bare AlN (10-10) substrate, F atom (bonded to Al of the surface; the lower in binding energy of 2 such; one of 2 alike) of reacted hexafluorobutadiene (split into 3 × F (on Al) and C4F3 (on Al and N)), coverage 1.08 per nm² by HSE06 ΔSCF on r2SCAN+rVV10 geometries (remark: its lab check passed, but had no case like this; other products may be lower) -> core-level F 1s binding energy (from the vacuum level of the adsorbate-free surface, calibrated to one measured line) 688.69 eV